{"compound": "MoNi2Si3", "space_group": "#26", "system": "vanadium-for-molybdenum substitution, on 1 of 4 sublattice sites", "method": "PET-OMat-S (machine-learned potential)", "substitution energy [eV]": 0.16}
{"compound": "IrGe4", "space_group": "P3121", "system": "Ta substituting for Ge (site 2 of 3), 1 in 24", "method": "DFT (r2SCAN)", "substitution energy [eV]": 0.71}